Computed values

Within DFT-r2SCAN, an In atom (neighbours O at 2.13, 2.16, 2.18, 2.19, 2.26 and 2.26 Å; nearest metal Zn at 2.86 Å; 2.67 Å from the defect) at interstitial H (charge +1; as a hydroxyl; nearest metals Ga at 2.6 Å, Zn at 2.6 Å, In at 2.7 Å, In at 2.7 Å and In at 2.7 Å) in a-In–Ga–Zn–O with cation ratio In:Ga:Zn = 2:3:1 (remark: not checked against measurements; a learned potential made the glass; the structure isn't a minimum in HSE06; includes a lasting rearrangement of the glass; without the cell's charged background, about 0.2 eV higher per unit of positive charge; with the core hole its sign may differ) is found to have an initial-state In 1s core-level shift (CLS) from the mean In binding energy in the defect-free film of 0.04 eV and an initial-state contribution to the In 1s binding energy shift, referenced to the same atom with no defect present of -0.63 eV.
Within DFT-r2SCAN, an In atom (bonded to 6 O; 3.59 Å from the defect) at interstitial H (charge +1; as a hydroxyl; nearest metals Zn at 2.4 Å, Ga at 2.7 Å, Zn at 2.8 Å, Ga at 2.8 Å and Zn at 2.9 Å) in amorphous InGaZnO4 of low density (5.53 g/cm³) (remark: not checked against measurements; a learned potential made the glass; without the cell's charged background, about 0.2 eV higher per unit of positive charge; with the core hole its sign may differ) is found to have an initial-state In 1s core-level shift (CLS) from the mean In binding energy in the defect-free film of -0.36 eV and an initial-state contribution to the In 1s binding energy shift, referenced to the same atom with no defect present of -0.04 eV.
An In atom (bonded to 6 O; to 5 O without the defect; 2.77 Å from the defect) at interstitial H (charge -1; as a hydroxyl; nearest metals Zn at 2.5 Å, Zn at 2.6 Å, In at 2.7 Å, In at 2.8 Å and In at 2.9 Å) in amorphous In-Zn mixed oxide with a molar In-to-Zn ratio of 2:1 was studied in DFT-r2SCAN (remark: not checked against measurements; a learned potential made the glass; metals trap two of the electrons, and in HSE06 such forms are almost never as stable as charge +1; includes a lasting rearrangement of the glass; without the cell's charged background, about 0.2 eV higher per unit of positive charge; with the core hole its sign may differ), where its initial-state In 1s core-level shift (CLS) from the mean In binding energy in the defect-free film equals -0.24 eV and its initial-state contribution to the In 1s binding energy shift, referenced to the same atom with no defect present equals -0.26 eV.
An In atom (with a share of the trapped electrons; neighbours O at 2.17, 2.21, 2.26, 2.32 and 2.36 Å; nearest metal In at 2.87 Å; 2.81 Å from the defect) at interstitial H (charge -1; as a hydroxyl; nearest metals Ga at 2.4 Å, In at 2.5 Å, In at 2.7 Å, In at 2.7 Å and In at 2.8 Å) in amorphous In-Ga mixed oxide with a molar In-to-Ga ratio of 2:1 was studied in DFT-r2SCAN (remark: not checked against measurements; a learned potential made the glass; metals trap two of the electrons, and in HSE06 such forms are almost never as stable as charge +1; without the cell's charged background, about 0.2 eV higher per unit of positive charge; with the core hole its sign may differ), where its initial-state In 1s core-level shift (CLS) from the mean In binding energy in the defect-free film equals 0.21 eV and its initial-state contribution to the In 1s binding energy shift, referenced to the same atom with no defect present equals 0.37 eV.
Within DFT-r2SCAN, an In atom (bonded to 5 O; 3.33 Å from the defect) at an O vacancy (charge 0; the missing O was bonded to 2 In and 1 Zn; nearest metals Zn at 1.6 Å, In at 1.7 Å, In at 1.8 Å, In at 3.3 Å and Zn at 3.6 Å) in amorphous In-Zn oxide (In:Zn = 1:2) (remark: not checked against measurements; a learned potential made the glass; with the core hole its sign may differ) is found to have an initial-state In 1s core-level shift (CLS) from the mean In binding energy in the defect-free film of 0.01 eV and an initial-state contribution to the In 1s binding energy shift, referenced to the same atom with no defect present of 0.00 eV.
Within DFT-r2SCAN, an In atom (bonded to 6 O; 3.50 Å from the defect) at an O vacancy (charge 0; the missing O was bonded to 4 In; nearest metals In at 1.8 Å, In at 2.0 Å, In at 2.4 Å, In at 2.6 Å and In at 3.3 Å) in amorphous In-Ga oxide (In:Ga = 3:1) (remark: not checked against measurements; a learned potential made the glass; it may ionize in a larger cell; with the core hole its sign may differ) is found to have an initial-state In 1s core-level shift (CLS) from the mean In binding energy in the defect-free film of 0.04 eV and an initial-state contribution to the In 1s binding energy shift, referenced to the same atom with no defect present of 0.01 eV.
Within DFT-r2SCAN, an In atom (neighbours O at 2.06, 2.10, 2.14, 2.24 and 2.27 Å; nearest metal Zn at 3.22 Å; 2.65 Å from the defect) at interstitial H (charge +1; as a hydroxyl; nearest metals In at 2.5 Å, Ga at 2.6 Å, In at 2.7 Å, In at 2.7 Å and In at 2.7 Å) in a-In–Ga–Zn–O with cation ratio In:Ga:Zn = 3:1:1 (remark: not checked against measurements; a learned potential made the glass; without the cell's charged background, about 0.2 eV higher per unit of positive charge; with the core hole its sign may differ) is found to have an initial-state In 1s core-level shift (CLS) from the mean In binding energy in the defect-free film of 0.46 eV and an initial-state contribution to the In 1s binding energy shift, referenced to the same atom with no defect present of 0.45 eV.
Within DFT-r2SCAN, an In atom (bonded to 5 O; 3.85 Å from the defect) at an O vacancy (charge 0; the missing O was bonded to 2 In and 2 Zn; nearest metals In at 1.4 Å, Zn at 1.7 Å, In at 2.6 Å, Zn at 2.7 Å and Zn at 3.0 Å) in amorphous In-Zn mixed oxide with a molar In-to-Zn ratio of 1:1 (remark: not checked against measurements; a learned potential made the glass; it may ionize in a larger cell; with the core hole its sign may differ) is found to have an initial-state In 1s core-level shift (CLS) from the mean In binding energy in the defect-free film of 0.18 eV and an initial-state contribution to the In 1s binding energy shift, referenced to the same atom with no defect present of -0.03 eV.
An In atom (bonded to 5 O; 3.38 Å from the defect) at interstitial H (charge -1; as a hydroxyl; nearest metals In at 2.6 Å, In at 2.6 Å, In at 2.8 Å, In at 2.9 Å and Zn at 2.9 Å) in amorphous In-Ga-Zn oxide (In:Ga:Zn = 10:1:1) was studied in DFT-r2SCAN (remark: not checked against measurements; a learned potential made the glass; metals trap two of the electrons, and in HSE06 such forms are almost never as stable as charge +1; includes a lasting rearrangement of the glass; without the cell's charged background, about 0.2 eV higher per unit of positive charge; with the core hole its sign may differ), where its initial-state In 1s core-level shift (CLS) from the mean In binding energy in the defect-free film equals -0.07 eV and its initial-state contribution to the In 1s binding energy shift, referenced to the same atom with no defect present equals -0.05 eV.
Within DFT-r2SCAN, an In atom (bonded to 6 O; 3.99 Å from the defect) at an O vacancy (charge 0; the missing O was bonded to 1 In and 3 Zn; nearest metals In at 1.4 Å, Zn at 1.9 Å, Zn at 2.0 Å, Zn at 2.2 Å and Zn at 3.2 Å) in a-In–Ga–Zn–O with cation ratio In:Ga:Zn = 2:1:3 (remark: not checked against measurements; a learned potential made the glass; with the core hole its sign may differ) is found to have an initial-state In 1s core-level shift (CLS) from the mean In binding energy in the defect-free film of -0.30 eV and an initial-state contribution to the In 1s binding energy shift, referenced to the same atom with no defect present of -0.12 eV.
An In atom (with a share of the trapped electrons; neighbours O at 2.11, 2.13, 2.16 and 2.30 Å; nearest metal In at 2.77 Å; 2.87 Å from the defect) at interstitial H (charge -1; as a hydroxyl; nearest metals Ga at 2.4 Å, Ga at 2.4 Å, Ga at 2.5 Å, Ga at 2.7 Å and In at 2.9 Å) in amorphous In-Ga oxide (In:Ga = 1:2) was studied in DFT-r2SCAN (remark: not checked against measurements; a learned potential made the glass; metals trap two of the electrons, and in HSE06 such forms are almost never as stable as charge +1; includes a lasting rearrangement of the glass; without the cell's charged background, about 0.2 eV higher per unit of positive charge; with the core hole its sign may differ), where its initial-state In 1s core-level shift (CLS) from the mean In binding energy in the defect-free film equals 0.21 eV and its initial-state contribution to the In 1s binding energy shift, referenced to the same atom with no defect present equals -0.01 eV.
An In atom (bonded to 4 O and 1 H; to 6 O without the defect; 1.88 Å from the defect) at an O vacancy holding two H (charge 0; as two H on metals; the missing O was bonded to 3 In and 1 Ga; nearest metals In at 2.1 Å, Ga at 2.2 Å, In at 2.4 Å, In at 2.4 Å and Ga at 3.7 Å) in amorphous In-Ga-Zn oxide (In:Ga:Zn = 3:2:1) was studied in DFT-r2SCAN (remark: not checked against measurements; a learned potential made the glass; with the core hole its sign may differ), where its initial-state In 1s core-level shift (CLS) from the mean In binding energy in the defect-free film equals -0.11 eV and its initial-state contribution to the In 1s binding energy shift, referenced to the same atom with no defect present equals 0.10 eV.
An In atom (bonded to 6 O; 2.92 Å from the defect) at interstitial H (charge +1; as a hydroxyl; nearest metals In at 2.6 Å, In at 2.7 Å, In at 2.8 Å, In at 2.9 Å and In at 3.1 Å) in amorphous In-Zn oxide (In:Zn = 5:1) was studied in DFT-r2SCAN (remark: not checked against measurements; a learned potential made the glass; without the cell's charged background, about 0.2 eV higher per unit of positive charge; with the core hole its sign may differ), where its initial-state In 1s core-level shift (CLS) from the mean In binding energy in the defect-free film equals -0.29 eV and its initial-state contribution to the In 1s binding energy shift, referenced to the same atom with no defect present equals 0.07 eV.
An In atom (bonded to 5 O; 3.03 Å from the defect) at an O vacancy holding one H (charge +1; as H on metal; the missing O was bonded to 3 In and 1 Ga; nearest metals In at 2.5 Å, In at 2.5 Å, In at 2.7 Å, Ga at 2.7 Å and In at 3.0 Å) in amorphous In-Ga mixed oxide with a molar In-to-Ga ratio of 1:1 was studied in DFT-r2SCAN (remark: not checked against measurements; a learned potential made the glass; includes a lasting rearrangement of the glass; without the cell's charged background, about 0.2 eV higher per unit of positive charge; with the core hole its sign may differ), where its initial-state In 1s core-level shift (CLS) from the mean In binding energy in the defect-free film equals -0.40 eV and its initial-state contribution to the In 1s binding energy shift, referenced to the same atom with no defect present equals -0.27 eV.
An In atom (bonded to 6 O; 2.52 Å from the defect) at an O vacancy (charge +2; the missing O was bonded to 1 In and 3 Ga; nearest metals Ga at 2.1 Å, Ga at 2.2 Å, Ga at 2.3 Å, In at 2.5 Å and Ga at 3.1 Å) in a-In–Ga–Zn–O with cation ratio In:Ga:Zn = 1:4:1 was studied in DFT-r2SCAN (remark: not checked against measurements; a learned potential made the glass; includes a lasting rearrangement of the glass; without the cell's charged background, about 0.2 eV higher per unit of positive charge; with the core hole its sign may differ), where its initial-state In 1s core-level shift (CLS) from the mean In binding energy in the defect-free film equals 0.07 eV and its initial-state contribution to the In 1s binding energy shift, referenced to the same atom with no defect present equals -0.07 eV.
Within DFT-r2SCAN, an In atom (neighbours O at 2.12, 2.12, 2.14, 2.17, 2.27 and 2.33 Å; nearest metal In at 3.10 Å) in In2O3 in the amorphous phase (quenched, defect-free, sample ID 5) (remark: not checked against measurements; a learned potential made the glass) is found to have an initial-state In 1s core-level shift (CLS) from the mean In binding energy in the defect-free film of -0.13 eV.